Simulation summary

Crystal	Case	Method	Remark	Result
melt-quenched amorphous Sn0.38In0.35Si0.27O1.82	-	r²SCAN+rVV10	a learned potential made the glass	high-frequency relative permittivity (ε∞) 3.70; ε(0) 11.8
melt-quenched amorphous B0.6Si0.21Na0.19O1.41	-	r²SCAN+rVV10	a learned potential made the glass	mass density ρm 2.121 g/cm3; modulus of elasticity in tension 36.012 GPa; average cation coordination 3.846; mean bond length 1.739 Å; formation energy per atom (E_form) -2.602 eV atom⁻¹
melt-quenched amorphous silicon-carbon-hydrogen (55 at.% Si, 35 at.% C and 10 at.% H, density 2.130 g/cm³)	-	r²SCAN+rVV10	a learned potential made the glass	vibrational specific heat (harmonic, T = 100 K) 0.215 kJ/(kg K); vibrational specific heat (harmonic, T = 150 K) 0.390 kJ/(kg K); vibrational specific heat (harmonic, T = 200 K) 0.546 kJ/(kg K); vibrational specific heat (harmonic, T = 250 K) 0.675 kJ/(kg K); vibrational specific heat (harmonic, T = 300 K) 0.778 kJ/(kg K); vibrational specific heat (harmonic, T = 400 K) 0.923 kJ/(kg K)
amorphous Sn34Ga28Zn26Si12 oxide	-	r²SCAN+rVV10	a learned potential made the glass	vibrational specific heat (harmonic, T = 500 K) 0.539 kJ/(kg K); vibrational specific heat (harmonic, T = 600 K) 0.559 kJ/(kg K)
melt-quenched amorphous Ge0.15Se0.85	-	r²SCAN+rVV10	a learned potential made the glass; this method failed its lab check; its conductivities tend to be low	AF thermal conductivity at 300 K 0.131 W/m-K; thermal diffusivity coefficient at 300 K 0.102 mm²/s
melt-quenched amorphous La0.46Hf0.37Zr0.17O1.77	-	r²SCAN+rVV10	a learned potential made the glass	mass density ρm 7.266 g/cm3; modulus of elasticity in tension 116.512 GPa; average cation coordination 6.614; mean bond length 2.297 Å; formation energy per atom (E_form) -3.759 eV atom⁻¹
melt-quenched amorphous Si–N (77 at.% Si and 23 at.% N, density 2.402 g/cm³)	-	r²SCAN+rVV10	a learned potential made the glass; this method failed its lab check; its conductivities tend to be low	kAF (T = 600 K) 0.856 W/m-K
amorphous Si3N4	Pd on Si's site	HSE06	this method missed its lab check in oxides; a learned potential made the glass	σ of the vertical level E − EV over sites, q = 0 → -1 0.82 eV; σ of the vertical level E − EV over sites, q = -1 → 0 0.21 eV; σ of the vertical level E − EV over sites, q = -1 → -2 0.61 eV; σ of the vertical level E − EV over sites, q = -2 → -1 0.63 eV; σ of the vertical level E − EV over sites, q = -3 → -2 0.36 eV
amorphous Al68Hf20Nb12 oxide	-	r²SCAN+rVV10	a learned potential made the glass; this method failed its lab check; its conductivities tend to be low	AF thermal conductivity at 300 K 1.11 W/m-K; thermal diffusivity coefficient at 300 K 0.437 mm²/s
amorphous Ga12Se53S35	-	r²SCAN+rVV10	a learned potential made the glass; this method failed its lab check; its conductivities tend to be low	kAF (T = 600 K) 0.149 W/m-K
melt-quenched amorphous In0.65Sn0.35Ox	-	r²SCAN with HSE06's shift	a learned potential made the glass	refractive index at 633 nm 2.109
melt-quenched amorphous Zn0.31Mg0.3In0.29Ga0.1O1.2	-	r²SCAN+rVV10	a learned potential made the glass	high-frequency relative permittivity (ε∞) 3.92; ε(0) 13.0